Calculated properties

When the (100) surface of Na2SrGe (space group Fm-3m) is calculated with r²SCAN, the electron work function is 2.10 eV.
When Ni2PdCu2 (space group #139) is calculated with r²SCAN (remark: the magnetic order is undecided), the magnetic moment is 0.00 Bohr magnetons per atom.
We ran r2SCAN+rVV10 on LaBiPdS5 (space group #4) and found that its atomic volume is 21.7 Å³ per atom.
We ran r2SCAN+rVV10 on KP3I4 (space group #14) and found that its bulk modulus is 9 GPa.
We ran r²SCAN on Ti4Mo (space group #69) and found that its E_f is 0.04 eV atom⁻¹.
We ran r²SCAN on Al2B (space group #10) and found that its atomic volume is 12.8 Å³ per atom.
We ran r2SCAN+U on FeInO3 (space group P63mc) and found that its max. atomic moment is 3.82 Bohr magnetons, its magnetization is 0.00 T and its energy advantage of parallel spin alignment over the best alternative arrangement is -202 meV per magnetic atom.
When Mo2PN4 (space group #166) is calculated with r2SCAN+rVV10, the ρ is 6.74 g/cc, the cohesive energy is 5.60 eV atom⁻¹ and the D(EF) is 0.295 per eV per atom.